First-principles data

Task: estimate the DFT-PBEsol result for the band of the symmetric Mo-F stretch of F bonded to Mo (one mode per cell) at the reacting site after the step O-H* + MoF6 → O-MoF5* + HF on hydroxylated monoclinic HfO2(-111), with 2.3 terminal OH and 2.3 bridging OH per nm² (1.3 nm² cell) (remark: not checked against measurements; other bonds also changed, which the equation doesn't show; the product may have lower forms).
Answer: IIR per cell (E ⊥ surface) 70 km/mol